With r2SCAN on HSE06 geometries, we obtain for a pair made of a substitutional Ca impurity at the Al site and a substitutional Sc impurity at the Al site (Ca_Al–Sc_Al) in wurtzite aluminum nitride (charge 0, spin 1/2, about C1 symmetry, nucleus: Al with 4 N at 1.85 to 1.90 Å, 1.9 Å from the atom with the most spin) an e²qQ/h of ²⁷Al of 5.55 MHz and a site spin magnetisation (Voronoi-cell integration) of -0.006 electrons.

Calculations on SiCl₃CH₃* dissociation into CH₃* + SiCl₃* on ScSi(010) with a mixed Sc/Si termination (c < a < b) with RPBE//rev-vdW-DF2 (remark: not checked against measurements) yield a reaction energy at infinite separation of the adsorbed species of -1.14 eV.